DFT results

trigonal Ir₂PtSi₂ (space group P3̄m1) | PET-OMat-S (machine-learned potential) | elastic stiffness constant C44 40.51 GPa | polycrystalline Poisson's ratio ν (Hill average) 0.402 | aggregate compressional wave velocity V_P 4.327 km/s | transverse wave speed c_T in a polycrystalline solid 1.752 km/s | elastic-constant Debye temperature T_D 240.0 K
trigonal Ag₈Pd (space group P3̄m1) | SevenNet-l3i5 (machine-learned potential) | formation energy from the elements 0.00 eV/atom
tetragonal Al₄Ni₃Ru (space group P4/mmm) | DFT (r2SCAN) | density of states within about 0.2 eV of the Fermi energy 0.355 states/eV per atom | G_H 102.8 GPa | Hill-averaged Young's modulus 260.8 GPa | elastic stiffness constant C11 288.6 GPa | elastic stiffness constant C12 132.7 GPa | elastic stiffness constant C13 143.7 GPa
hexagonal In₂Pd₆SbSn (space group P6̄m2) | DFT (r2SCAN) | volume per atom 18.9 A^3/atom